DFT results

- NbWAl10 [P312, #149]: PET-OMat-S (machine-learned potential) Voigt–Reuss–Hill shear modulus 90.96 GPa, E_Hill 213.8 GPa, stiffness matrix element C11 211.9 GPa, stiffness matrix element C12 45.56 GPa, stiffness matrix element C13 60.76 GPa, stiffness matrix element C33 232.6 GPa
- Pt2GeSi [P21/c, #14]: MACE-MPA-0 (machine-learned potential) Voigt–Reuss–Hill shear modulus 51.25 GPa, E_Hill 139.3 GPa, Poisson's ratio (Voigt–Reuss–Hill average) 0.359, polycrystalline longitudinal elastic wave velocity vl 4.284 km/s, aggregate shear-wave velocity VS 2.008 km/s, θD from the mean sound velocity 266.9 K
- VTi2C2N [P-3m1, #164]: PET-OMAD-S (machine-learned potential) Voigt–Reuss–Hill shear modulus 181.6 GPa, E_Hill 446.8 GPa, stiffness matrix element C11 503.9 GPa, stiffness matrix element C12 151.5 GPa, stiffness matrix element C13 173.7 GPa, stiffness matrix element C33 482.0 GPa
- cubic AlP: PBEsol Voigt–Reuss–Hill shear modulus 46.02 GPa, E_Hill 117.3 GPa, stiffness matrix element C11 127.9 GPa, stiffness matrix element C12 66.07 GPa, stiffness matrix element C44 60.06 GPa
- HgZnSSe [R3m, #160]: PET-OMAD-S (machine-learned potential) Voigt–Reuss–Hill shear modulus 20.23 GPa, E_Hill 54.51 GPa, stiffness matrix element C11 87.61 GPa, stiffness matrix element C12 42.37 GPa, stiffness matrix element C13 41.66 GPa, stiffness matrix element C33 110.2 GPa
- Ta3Nb4N7 [I4mm, #107]: PET-OMat-S (machine-learned potential) Voigt–Reuss–Hill shear modulus 107.2 GPa, E_Hill 287.0 GPa, energy relative to the I4/mmm ordering with 57% unlike pairs 4.053 meV per atom
- CdSc2O4 [Fd-3m, #227]: PBE Voigt–Reuss–Hill shear modulus 56.63 GPa, E_Hill 149.7 GPa, stiffness matrix element C11 189.8 GPa, stiffness matrix element C12 115.0 GPa, stiffness matrix element C44 74.83 GPa
- MnCdZn2O4 [P3m1]: PET-OMat-S (machine-learned potential) Voigt–Reuss–Hill shear modulus 31.94 GPa, E_Hill 87.26 GPa, stiffness matrix element C11 149.4 GPa, stiffness matrix element C12 83.73 GPa, stiffness matrix element C13 84.81 GPa, stiffness matrix element C33 173.5 GPa
- InGaAlAs3 [P3m1], on the lattice of InGaAlSb3: PBE Voigt–Reuss–Hill shear modulus 22.51 GPa, E_Hill 44.89 GPa, stiffness matrix element C11 44.93 GPa, stiffness matrix element C12 0.95 GPa, stiffness matrix element C13 -2.05 GPa, stiffness matrix element C33 50.30 GPa
- BaSb2 [P6/mmm, #191]: PET-MAD-S 1.6 (machine-learned potential) Voigt–Reuss–Hill shear modulus 11.82 GPa, E_Hill 31.88 GPa, stiffness matrix element C11 69.06 GPa, stiffness matrix element C12 52.31 GPa, stiffness matrix element C13 10.59 GPa, stiffness matrix element C33 51.02 GPa
- Y2InGaO6 [R3, #146]: MACE-MPA-0+D3(BJ) (machine-learned potential) Voigt–Reuss–Hill shear modulus 59.71 GPa, E_Hill 158.7 GPa, stiffness matrix element C11 262.3 GPa, stiffness matrix element C12 132.6 GPa, stiffness matrix element C13 109.0 GPa, stiffness matrix element C33 191.5 GPa
- CdZnGe2O6 [R3, #146]: MACE-MPA-0 (machine-learned potential) Voigt–Reuss–Hill shear modulus 42.81 GPa, E_Hill 111.9 GPa, stiffness matrix element C11 277.6 GPa, stiffness matrix element C12 116.0 GPa, stiffness matrix element C13 28.50 GPa, stiffness matrix element C33 105.6 GPa